First-principles data

- N interstitial in a TiN(001)/amorphous Al<sub>2</sub>O<sub>3</sub>/TiN(001) stack, 1.7 angstrom from the electrode's outer atomic plane at interface no. 1, 8.6×10¹³ per square centimetre: HSE06 hybrid DFT (remark: one site in one model; includes a wider rearrangement of the stack; not checked against measurements) formation energy at the metal gate Fermi level, chemical potential from N<sub>2</sub> molecules 0.74 eV